Computed values

DFT-LDA gives the (001) facet of tantala (Ta₂O₅) in C2/m (film 13.8 angstroms in thickness) a surface energy per unit area of 1.06 J/m².